r2SCAN+SOC predicts that Pt2CuIn (P4/mmm) (remark: not checked against measurements) has an a-axis ρ₀λ figure of merit in the constant-mean-free-path approximation of 19.2 ×10⁻¹⁶ Ω m², a ρ₀λ product along c (constant mean free path approximation) of 11.7 ×10⁻¹⁶ Ω m² and a directionally averaged resistivity–mean free path product, constant-λ approximation of 15.8 ×10⁻¹⁶ Ω m².
optB88-vdW//rev-vdW-DF2 gives Br/Al3Sc(111) adlayer system with atomic Br on the mixed Al/Sc termination (1.16 nm² of surface per periodic cell) (remark: not checked against measurements; lies above a mixture of thinner and denser layers in rev-vdW-DF2) an adsorbate formation energy averaged over the layer, 8.6 nm⁻², with the chemical potential set by Br2(g) of -1.97 eV.